Within WC, Hf₄CP₃ [No. 47] is found to have a density of states within about 0.2 eV of the Fermi level of 0.371 states/eV per atom.

Within SevenNet-l3i5 (machine-learned potential), o-hafnium oxide [No. 29] (+2.4% (001) biaxial strain) is found to have an energy relative to the unstrained cell of 15.94 meV/atom and a mean in-plane stress, positive in tension of 8.324 GPa.

When unstrained PtNi3 (Cu3Au type, Pm-3m) is measured, the saturation moment per atom is 0.415 μB (0 K, ordered state). PtNi₃ [No. 221] (cell parameters taken from Ni₃Fe) was studied in r²SCAN (remark: doubtful), where its net magnetic moment equals 0.65 μB per atom.

ordered Si₀.₅Ge₀.₂₅Sn₀.₂₅ [No. 115] (-1.2% (001) biaxial strain) was studied in GGA-PBE, where its volume equals 24.7 Å³ per atom.